Within rev-vdW-DF2, the band of the bend of SiH bonded to three Si (2 modes per cell) at the reacting site before the step SbH3(g) → SbH2* + H* (at two bonded surface atoms (bare Si and bare Si)) on otherwise H-passivated (110) surface of Si (1.3 nm² cell) (remark: not checked against measurements) is found to have an absolute IR intensity A per cell (E-field perpendicular to the surface) of 0.8 km/mol. Within harmonic transition-state theory on optB88-vdW//rev-vdW-DF2, Al(CH3CH(CH2)CH3)3Cl* → Al(CH3CH(CH2)CH3)2Cl* + CH3CH(CH2)CH3* on the Al/Co-terminated CoAl(110) surface (remark: the same calculation in rev-vdW-DF2 missed its lab check on barriers; an earlier saddle may be higher) is found to have a log10 of the forward rate constant in s⁻¹ at 200 °C of 6.3, a log10 of the forward rate constant in s⁻¹ at 300 °C of 7.5, a log10 of the forward rate constant in s⁻¹ at 400 °C of 8.3 and a log10(k_rev/s⁻¹) at 300 °C, per site at unit coverages of -0.4. IrF6 (Pnma) was studied in rev-vdW-DF2 (remark: open d shells are described poorly without a U), where its ω_max (no LO–TO splitting) equals 697 cm-1, its zero-point vibrational energy equals 0.057 eV atom⁻¹ and its molar vibrational entropy at 298 K (per mole of formula units) equals 203.2 J/(mol K). PtCl2(CO)2 + SiH(CH3)3 → PtHCl(CO)2 + SiCl(CH3)3 (gas-phase ligand exchange) was studied in PW6B95-D3(BJ)//ωB97X-D3(BJ) (remark: not checked against measurements), where its molar reaction enthalpy ΔrH at T = 298 K equals -88.6 kJ/mol. a free-standing (11-20) film of 7 cation layers cut from α (corundum, R-3c) Ga2O3 (indexed on a 5.0 × 5.0 × 13.4 Å cell, bare) was studied in r2SCAN+rVV10 (remark: the same calculation in HSE06 missed its lab check; the k-mesh can miss a band edge), where its IE from the bulk valence band edge (two-face mean) equals 8.34 eV. Within PBEsol + Boltzmann transport with a constant mean free path, CaGe2 (P63mc) (r2SCAN structure) (remark: the same calculation in r2SCAN missed its lab check; the mean Hall coefficient's sign depends on the scattering that is assumed) is found to have a 295 K ordinary Hall coeff. (low field, B along a, − for electrons, + for holes) of -42.3 ×10⁻¹⁰ m³/C, an ordinary Hall coefficient R0 in the low-field limit (T = 295 K, H ∥ c, negative for electrons) of -34.1 ×10⁻¹⁰ m³/C and a directionally averaged low-field Hall coefficient R0 at T = 295 K of -39.5 ×10⁻¹⁰ m³/C. perovskite SrTiO3 ((111) film at -2% biaxial strain, space group P-1, pseudocubic axes a ≤ b ≤ c) was studied in PBEsol on r2SCAN+rVV10 geometries (remark: not checked against measurements), where its mean Born effective charge Z*aa of Sr equals 2.52 e, its mean Sr BEC along b equals 2.54 e, its mean cc component of the Born effective charge tensor of Sr equals 2.56 e, its mean Born effective charge Z*aa of Ti equals 7.26 e, its mean Ti BEC along b equals 7.27 e and its mean cc component of the Born effective charge tensor of Ti equals 7.26 e. Within transition-state theory on CCSD(T)//PBE0-D3(BJ) with Lindemann falloff, the gas-phase reaction Al(CH3CH(CH3)O)Cl2 → AlHCl2 + CH3C(CH3)O (remark: the same calculation in ωB97M-V missed its lab check on main-group rates; the saddle lies below the separated products) is found to have a log10 of the first-order rate constant in s⁻¹ at 300 °C under 100 Pa of N2 of 1.3. An ordered monolayer of the amine C12H27N (R-NH2 → RNH2*, R = dodecyl) on pristine TiN(100) (3.74 molecules per nm², 1 per cell) was studied in BEEF-vdW on rev-vdW-DF2 geometries (remark: not checked against measurements), where its grafting energy per molecule from the vapour onto the ungrafted surface (favourable when negative) equals -0.99 eV and its work function of the surface without the monolayer equals 3.15 eV. a shorted ferroelectric capacitor of (001)-oriented HfO2 (space group Pca2_1) with NiO2-terminated LaNiO3(001) electrodes (8 cation planes thick, cubic perovskite LaNiO3 strained to fit the film, abrupt single-domain model, polarization counted from cubic fluorite) was studied in r2SCAN+rVV10 (remark: not checked against measurements), where its minimum principal strain of the electrode matched to the film (tensile positive) equals -6.6 % and its maximum in-plane principal strain applied to the electrode to match the film (positive for tension) equals -2.7 %. La on Hf's site in monoclinic HfO2 (P21/c) (charge +2, spin 3/2, about C1 symmetry, nucleus: O with 3 Hf at 2.13 to 2.17 Å, 1 La at 2.37 Å and 1 O at 2.37 Å, 2.37 Å from the atom with the most spin) was studied in HSE06 hybrid DFT (remark: a lower, rearranged state exists), where its Np↑ − Np↓ in the atom's PAW sphere equals 0.049 electrons. Within HSE06 (relaxed in HSE06), interstitial hydrogen in amorphous indium gallium zinc oxide (In:Ga:Zn = 2:1:3) (162-atom sample no. 6, Fermi level at the conduction band minimum, against ½H2) (remark: a learned potential made the glass; not checked against measurements; includes a lasting rearrangement of the glass) is found to have a formation energy of the charge -1 defect at its most stable site as an OH group with two electrons trapped alongside of 0.53 eV. The band of the rock of CH3 bonded to N (mixed with the antisymmetric deformation of CH3 bonded to N; the highest in wavenumber of 3 such; 3 modes per cell) at the reacting site after the step Ge-H* + Hf(NMe2)4 → Ge-Hf(NMe2)3* + HNMe2 on 2×1-reconstructed (100) face of germanium with one hydrogen atom chemisorbed on every dimer atom (1.3 nm² cell) was studied in r2SCAN+rVV10 (remark: the product may have lower forms), where its band composition (share of the assigned motion) equals 58 %. Within r2SCAN+rVV10//rev-vdW-DF2, the reaction SiHCl2* → SiHCl* + Cl* on Rh(111) (remark: the same calculation in rev-vdW-DF2 missed its lab check; the slab's lower magnetic state isn't used) is found to have an activation energy (Ea) relative to the adsorbed reactant state of 0.03 eV. Within r2SCAN+rVV10, a trivalent silicon defect bonded to three oxygen atoms near the interface of SiO2 on the polar faces of 4H-SiC (4.6 Å into the amorphous SiO2 from interface 1, the Si face, (0001), of 4H-SiC against SiO2, total charge 0, reaction: Si-H + H′2 → Si-H′ + HH′) (remark: one path at one site in one model; the same calculation in HSE06 missed its lab check) is found to have a forward energy barrier of 2.81 eV, a reverse activation energy of 2.77 eV and a reaction energy (negative = exothermic) of 0.04 eV. Within r2SCAN+rVV10, lone ruthenium atom on a free-standing one-layer 1T-PtS2 membrane with one missing S atom in the top face (where it lands from above) is found to have a Bader charge of Ru of 0.52 e, a Hirshfeld spin moment of Ru of 1.99 μ_B, a total magnetization of 2 μ_B and a shortest ruthenium–platinum distance of 2.50 Å. Within PBEsol on r2SCAN+rVV10 geometries, an unsupported (10-10) nanosheet of 6 cation layers taken from the wurtzite polymorph of GaN (P6_3mc) (at -2% biaxial strain, bare) (remark: not checked against measurements) is found to have a surface energy γ (mean of both faces, relative to the equally strained crystal) of 1.90 J/m2, an energy relative to the bulk wurtzite (P63mc) phase without strain of 334.8 meV per cation, an energy of the equally strained crystal that it was cut from relative to the bulk wurtzite (P63mc) phase without strain of 20.8 meV per cation and an absolute difference in E_vac between the top and bottom surfaces of 0.00 eV. A Br atom (no bond to the surface; accepting 3 H bonds from O) of reacted HBr (split into Br (with no bond to the surface) and H (on O)) on hydroxylated α-Al2O3(0001), with 15.3 bridging OH per nm² (coverage 0.73 per nm²) was studied in HSE06 ΔSCF on r2SCAN+rVV10 geometries (remark: its lab check passed, but had no case like this; other products may be lower), where its Br 3d5/2 XPS peak position on a binding-energy scale zeroed at the adsorbate-free surface's vacuum level and calibrated with one measured line equals 72.06 eV. F/Al(100) with 0.8 F atoms nm⁻² adsorbed on the originally clean surface (1.27 nm² cell) was studied in r2SCAN+rVV10 (remark: from a provisional projection), where its ICOHP(F-Al), mean for added F bonded to 2 Al equals -4.26 eV and its ICOBI bond index of the F–Al bonds, averaged over added F with Al coordination number 2 equals 0.34. Within HSE06 on r2SCAN geometries, an O atom (bonded to 2 In and 1 Ga; 2.79 Å from the defect) at interstitial H (charge -1; as H on metal; nearest metals Ga at 1.8 Å, In at 2.0 Å, Zn at 2.5 Å, In at 3.1 Å and Ga at 3.2 Å) in amorphous multicomponent oxide with In, Ga and Zn cations in a mole ratio of 2:1:1 (remark: such values missed their lab check; a learned potential made the glass; usually not the lowest form at this charge) is found to have a NQCC C_Q for ¹⁷O of 5.40 MHz. RuSi deposition on (110)-oriented, Ru/Si-terminated CsCl-type RuSi by thermal ALD with RuF5, SiCl4 and H2 dosed in that order (doses: 10 Pa for 2 s then 100 Pa for 10 s then 100 Pa for 10 s, with 5 s purges) was studied in a mean-field microkinetic model on r2SCAN+rVV10//rev-vdW-DF2 (worse than guessing on published processes) (remark: this model missed its lab check; saturation is unsure, as dense layers rebuild the surface; self-limited growth, off the film's composition; not yet steady), where its net Ru deposition per ALD cycle at 100 °C equals 0.25 atoms/nm² and its net Si deposition per ALD cycle at 100 °C equals 0.00 atoms/nm². An H atom (neighbours Zn at 1.69 Å (which has 4 O), Zn at 1.82 Å (3 O), In at 2.13 Å (4 O); nearest O at 2.53 and 2.58 Å) at interstitial H (charge -1; as H on metal; nearest metals Zn at 1.7 Å, Zn at 1.8 Å, In at 2.1 Å, Zn at 3.1 Å and Zn at 3.7 Å) in amorphous In-Zn mixed oxide with a molar In-to-Zn ratio of 1:2 was studied in LAK on r2SCAN geometries (remark: such values missed their lab check, which had only other elements; a learned potential made the glass; usually not the lowest form at this charge), where its ²H C_Q equals 0.054 MHz and its quadrupolar asymmetry parameter ηQ equals 0.62. Within BEEF-vdW on rev-vdW-DF2 geometries, an ordered monolayer of the amine C18H39N (R-NH2 → RNH2*, R = octadecyl) on adsorbate-free Co(0001) surface (4.76 molecules per nm², 1 per cell) (remark: this kind of calculation missed its lab check; such changes were mostly too negative) is found to have a work-function modification Δϕ due to the coating of -2.88 eV. Zr on Al's site in AlSb (F-43m) (in the growth that favours it most, with chemical potentials relative to the elements of -1.57 eV for Zr and -0.27 eV for Al) was studied in r2SCAN+rVV10 with HSE06 band edges (remark: not checked against measurements), where its E_form at the VBM (q = +1) equals 1.64 eV, its E_form at the VBM (q = 0) equals 2.59 eV, its E_form at the VBM (q = -1) equals 3.89 eV, its E_form at the VBM (q = -2) equals 5.71 eV, its E_form at the VBM (q = -3) equals 8.07 eV and its defect formation energy at mid-gap equals 2.52 eV. Within RPBE//rev-vdW-DF2, Al(CH3)Cl2 adsorbed on Ru(0001) (remark: the same calculation in rev-vdW-DF2 missed its lab check; a bond is so stretched that an adsorbate may be little more than its pieces; some starts fell apart, so it may be short-lived) is found to have an adsorption energy E_ads (negative = bound) of -1.01 eV and a formation energy relative to Al(s), CH4(g), HCl(g) and H2(g) of -2.43 eV. Within DFT-LDA, AlN in the NaCl (B1) structure containing 16.7% magnesium and 16.7% titanium on the metal sites (stress-free, one quasi-random Al32Mg8Ti8N48 cell) (remark: the same calculation in HSE06 missed its lab check) is found to have a computed bandgap (counting any defect levels) of 0.93 eV. Within r2SCAN meta-GGA, a Ga atom (bonded to 5 O; 3.52 Å from the defect) at interstitial H (charge +1; as a hydroxyl; nearest metals Ga at 2.5 Å, Ga at 2.5 Å, Ga at 2.7 Å, Ga at 3.3 Å and Ga at 3.5 Å) in amorphous In-Ga mixed oxide with a molar In-to-Ga ratio of 1:2 (remark: not checked against measurements; a learned potential made the glass; without the cell's charged background, about 0.2 eV higher per unit of positive charge; with the core hole its sign may differ) is found to have an initial-state Ga 1s core-level binding energy shift relative to the Ga average in the defect-free film of -0.15 eV and an initial-state ΔBE(Ga 1s) vs. the same atom without the defect of 0.06 eV. Within scalar-relativistic r2SCAN, an isolated pair of neutral Si and W atoms (lowest electronic state found) is found to have an energy separation of the two lowest-lying electronic configurations found at an internuclear distance of 1.6 Å of 0.91 eV, an energy separation of the two lowest-lying electronic configurations found at an internuclear distance of 1.8 Å of 0.22 eV, an energy separation of the two lowest-lying electronic configurations found at an internuclear distance of 2 Å of 0.06 eV and an energy separation of the two lowest-lying electronic configurations found at an internuclear distance of 2.2 Å of 0.20 eV. the Σ37 (750)[001] symmetric tilt grain boundary in bcc Nb was studied in GGA-PBEsol (remark: the same calculation in r2SCAN missed its lab check), where its grain boundary formation energy equals 0.868 J/m2. Within ωB97M-V//ωB97X-D3(BJ), the gas-phase dissociative electron attachment e⁻ + SbH2(OEt) → SbH2 + OEt⁻ (remark: not checked against measurements) is found to have a thermodynamic threshold energy at 0 K of 1.11 eV. the reaction C2H2* → CHC* + H* on Al-terminated θ-CuAl2(001) was studied in RPBE//rev-vdW-DF2, where its activation energy (Ea) relative to the adsorbed reactant state equals 1.61 eV and its apparent activation barrier, referenced to the gas-phase reactant equals -0.12 eV. the gas-phase reaction InH2(NEtMe) → InH + HNEtMe was studied in PBE0-D3(BJ) (remark: not checked against measurements), where its single-step enthalpy barrier at 298 K equals 182.7 kJ/mol and its Δ‡S (one step, 298 K, 1 bar) equals 5 J/(mol K).